DFT results

K2CaSn2S4 (space group C2/m), (100) surface, 19.5 Å film
functional: GGA-PBEsol
surface energy per unit area: 0.3 J m⁻²

Al1 Ga7 Se4 Te4 (space group P3m1, No. 156)
functional: HSE06+D3(BJ)
calculated max. energy gap near EF: 0.926 eV
calculated energy separation between the highest filled and lowest empty states: 0.926 eV

Nb5Mo4 (space group P-3m1), (10-10) surface, 7.8 Å film
functional: BEEF-vdW
electron work function: 4.0 eV

Bi2 Ca2 Cd1 (space group Cmc2₁, No. 36), (100) surface, 7.1 Å film
functional: HSE
calculated direct band gap: 0.574 eV